Simulation summary

1. monoclinic HfO₂, indium-scandium pair (In(Hf)–Sc(Hf)), charge -1, spin 1/2, about C1 symmetry, nucleus: Sc with 7 O at 2.09 to 2.26 Å, part of the defect, 2.1 Å from the atom with the most spin: DD-PBE0 on HSE06 geometries (remark: transition-metal guests' couplings missed their lab check; a lower, rearranged state exists) Fermi contact hyperfine coupling of ⁴⁵Sc -15.4 MHz, axial anisotropic part b of the scandium-45 hyperfine tensor (A∥ = a + 2b) -0.64 MHz
2. In-Ga-Zn oxide (amorphous, 2:1:2 metal atomic ratio), Zn atom (bonded to 5 O; 3.52 Å from the defect) at interstitial H (charge +1; as a hydroxyl; nearest metals Ga at 2.4 Å, Zn at 2.4 Å, Ga at 2.9 Å, Zn at 3.0 Å and In at 3.3 Å): r2SCAN (remark: not checked against measurements; a learned potential made the glass; without the cell's charged background, about 0.2 eV higher per unit of positive charge; with the core hole its sign may differ) initial-state contribution to the Zn 1s binding energy shift from the average over Zn atoms in the defect-free film -0.09 eV, initial-state contribution to the Zn 1s binding energy shift, referenced to the same atom with no defect present 0.05 eV
3. Ga on the Sn site with a neighbouring S vacancy in a free-standing 1T-SnS₂ monolayer: r2SCAN+rVV10 (remark: such values missed their lab check) trap level Et − Ev (0/-) 1.81 eV, trap depth Ec − Et (0/-) 0.14 eV, (0/-1) charge transition level relative to the vacuum level -5.30 eV
4. gaseous SbH(NEtMe)2⁺, doublet, cation of: bis(ethylmethylamido)hydridoantimony: ωB97X-D3(BJ) lowest Hirshfeld spin population on one ethylmethylamido ligand -0.01, highest Hirshfeld spin population on one ethylmethylamido ligand 0.93